Simulation summary

DFT-r2SCAN run on distorted antiperovskite Ca3AsN finished: bulk modulus K = 65 GPa
DFT-r2SCAN run on Tl-2212 (Tl2Ba2CaCu2O8) finished: bulk modulus K = 90 GPa [experiment: bulk modulus = 120 GPa (adiabatic)]
DFT-r2SCAN run on Nb3Co4B7 [Cmcm] finished: bulk modulus K = 297 GPa
r2SCAN+rVV10 run on La3Te2S [P-3m1] finished: bulk modulus K = 67 GPa